crystal & case & method & remark & result \\
\hline
hydrogen-passivated silicon (001) surface with 2×1 periodicity & reaction H* + H* → H2(g) (recombinative desorption) at neighbouring atoms of two dimers in one row (Ge-H and Ge-H), 2.36 nm² supercell & r²SCAN+rVV10 & - & d(H–H) at the TS (bond formed) 0.79 angstrom; transition-state interatomic distance of the Ge–H bond broken in the reaction, smaller of two values 2.32 angstrom; R(Ge-H) in the transition-state geometry, longer of the two bonds broken 2.33 angstrom; minimum possible magnitude of the imaginary frequency at the saddle point 232 cm⁻¹ \\
amorphous SiO2 film surface with an areal OH density of 4.1/nm² & reaction O-H* + SiH2(NEt2)2 → O-SiH(NEt2)2* + H2 (SiH2(NEt2)2 = bis(diethylamino)silane), surface cell area 1.45 nm² & r²SCAN+rVV10 & one patch of a glass that a learned potential made; the slab has a lower form & H-H separation at the saddle point (bond formed in the reaction) 1.08 angstrom; dTS(Si–O) of the bond formed in the reaction 1.93 angstrom; dTS(O–H) of the bond cleaved in the reaction 1.15 angstrom; dTS(Si–H) of the bond cleaved in the reaction 1.68 angstrom; lower bound on the saddle-point imaginary frequency 1096 cm⁻¹ \\